Calculated properties

We ran GGA-PBEsol on the (10$\bar{1}$0) face of D019 Fe$_{3}$Ge (#194) (film thickness 13.1 Å) and found that its electronic DOS in a window of about ±0.2 eV centered on the Fermi energy is 0.789 states/eV per atom, its degree of spin polarisation around E$_{F}$ is -1.70 % and its highest spin moment of any atom is 2.385 μ_B.
When MgTi2Nb (P4/mmm) is calculated with HISS, the electronic DOS in a window of about ±0.4 eV centered on the Fermi energy is 0.898 states/eV per atom.
When the (100) face of Rb$_{2}$PdH$_{4}$ (#136) (film thickness 5.8 Å) is calculated with HSE, the extent of the slab's atomic coordinates along the surface normal is 4.832 Å and the shortest nearest-neighbor distance is 1.635 Å.
We ran HSE on the (110) face of Hf$_{2}$NbGa (#123) (film thickness 9.7 Å) (remark: doubtful: it includes the strain energy of another functional's geometry) and found that its surface energy is 1.96 J/m2.
We ran rev-vdW-DF2 on a V$_{\mathrm{Co}}^{0}$ center (site 1 of 4) in TiTaIr$_{2}$Co$_{4}$ (#25) (32-atom supercell, elemental reference states) (remark: doubtful: it includes the strain energy of another functional's geometry) and found that its defect formation enthalpy ΔH$_{f}$ is 2.37 eV.
When the (001) face of CsAuSe$_{3}$ (#15) (film thickness 14.1 Å) is calculated with GGA-PBEsol, the conduction band minimum below the vacuum level is 3.52 eV.
When a V$_{\mathrm{Mg}}^{0}$ center in BaMgAg (#139) (cell size N$_{atoms}$ = 30) is calculated with r²SCAN, the mean radial shift ⟨Δr⟩ of the defect's first neighbours (negative if inward) is 0.067 Å and the displacement d$_{max}$ of the most displaced host atom is 0.190 Å.
We ran HSE on Sc$_{2}$Te$_{3}$ (#167) and found that its calculated band gap E$_{g}$ is 1.05 eV.
We ran r2SCAN+SOC on ZrCuSi (Pnma) and found that its electronic DOS in a window of about ±0.4 eV centered on the Fermi energy is 0.413 states/eV per atom.
When the (100) face of LaPdSb$_{2}$ (#129) (film thickness 8.9 Å) is calculated with HSE, the electronic DOS in a window of about ±0.2 eV centered on the Fermi energy is 0.567 states/eV per atom.
We ran r²SCAN on an Al$_{\mathrm{In}}$ center in TlCu$_{2}$InCl$_{6}$ (#148) (site fraction 1/4) and found that its ΔE$_{sub}$ is -1.29 eV.
When the (110) face of SrLa$_{4}$Se$_{5}$ (#139) (film thickness 12.1 Å) is calculated with BEEF-vdW, the electronic DOS in a window of about ±0.2 eV centered on the Fermi energy is 0.684 states/eV per atom.
We ran MACE-MPA-0 (machine-learned potential) on the (100) face of La$_{2}$SbTe$_{3}$ (#129) (film thickness 4.4 Å) and found that its surface energy is 0.47 J/m2.
We ran r2SCAN+rVV10 on W$_{5}$Ir$_{4}$Ni (#123) and found that its ΔE$_{f}$ is -0.20 eV atom⁻¹.
When the (110) surface of Nb2VMo (Fm-3m) (4.5 Å film) is calculated with BLYP, the electronic DOS in a window of about ±0.2 eV centered on the Fermi energy is 1.629 states/eV per atom.
We ran TM on V substituting for Al (4-fold site) in rhombohedral Al4C3 (R-3m) (1 in 36) (remark: doubtful: it includes the strain energy of another functional's geometry) and found that its ΔE$_{sub}$ is 1.49 eV.